In4Pd2Y3 in P-6
functional: DFT (r2SCAN)
bulk elastic modulus: 84 GPa

Be12Ta in I4/mmm
functional: DFT (r2SCAN)
product of resistivity and electron mean free path along the least favourable axis: 21.1 ×10⁻¹⁶ Ω m²